Crystal; Symmetry; Theory; Maximum acousto-optic figure of merit M_2 for longitudinal waves [10⁻¹⁵ s³/kg]; Brillouin figure (n⁷p²/ρv)_max [10⁻⁹ m² s/kg]; Orientation-averaged dn/dp [10⁻³ per GPa]; Maximum stress-optic constant C [per TPa]
BiTaO4; Pnna; r²SCAN+rVV10; 10.10; 445; 6.27; 10.71
zinc-blende InP; F-43m; r²SCAN+rVV10; 49.28; 794.6; -21.12; 23.5
kyawthuite (bismuth antimonate); -; r²SCAN+rVV10; 4.21; 95.0; 2.93; 8.48
Cs2InBr5; I4mm; r²SCAN+rVV10; 66.70; 505; 54.78; 29.28
orthorhombic RbBiZnTe₃; Cmcm; r²SCAN+rVV10; 678.75; 11372; 70.64; 98.34
Hf2ZrN4; Cmcm; r²SCAN+rVV10; 5.38; 667; 3.37; 5.79
tetragonal Ag₂CdSiTe₄; I4̄2m; r²SCAN+rVV10; 45.80; 363.4; -5.34; 76
monoclinic zinc diphosphide; -; r²SCAN+rVV10; 5.38; 782.3; 3.93; 26.1